Computed values

When Si on Zr's site in monoclinic ZrO2 [P21/c] (charge 0, atom: Zr with 7 O at 2.02 to 2.28 Å, 3.9 Å from the defect) is calculated with HSE06 ΔSCF on r2SCAN geometries (remark: such values missed their lab check, which had only other elements), the Zr 3d core-level shift relative to the perfect crystal is 0.41 eV.

When a Zr atom (bonded to 6 O at 2.00 to 2.73 Å; 1.8 Å from the defect's centre; 1.3 Å into the orthorhombic Hf0.5Zr0.5O2 from the interface) at an O vacancy (charge 0; 0.4 Å into the orthorhombic Hf0.5Zr0.5O2 from the interface) in a stack of orthorhombic Hf₀.₅Zr₀.₅O₂(100) film on an amorphous SiO₂ substrate is calculated with r2SCAN ΔSCF on HSE06 geometries (remark: atoms' shifts narrowly missed their lab check; one small model of the interface; the alloy is an ordered stand-in), the Zr 3d core-level shift (CLS) referenced to the same atom in the defect-free cell is -1.10 eV.